First-principles data

| crystal | symmetry | case | method | remark | result |
|---|---|---|---|---|---|
| orthorhombic ZrSi₂ | No. 63 | Ta impurity, rich limits from the elemental reference phases or the onset of spontaneous vacancy formation, neglecting secondary compound phases | optB86b-vdW on r²SCAN geometries | not checked against measurements | Zr-rich equilibrium activation enthalpy of interstitial diffusion, with its most stable site as the zero of energy 4.09 eV; Si-rich equilibrium activation enthalpy of interstitial diffusion, with its most stable site as the zero of energy 5.46 eV |
| MoC | P-6m2 | dissolved Fe, rich limits set by the pure elements or spontaneous vacancies, ignoring other compounds | r²SCAN | not checked against measurements | Mo-rich equilibrium activation enthalpy of interstitial diffusion, with its most stable site as the zero of energy 5.20 eV; C-rich equilibrium activation enthalpy of interstitial diffusion, with its most stable site as the zero of energy 5.63 eV |